compound	theory	d_min(C-C) [Å]	minimum C-Nb distance [Å]	d_min(Nb-Nb) [Å]
rock-salt CNb	rev-vdW-DF2	3.165	2.238	3.165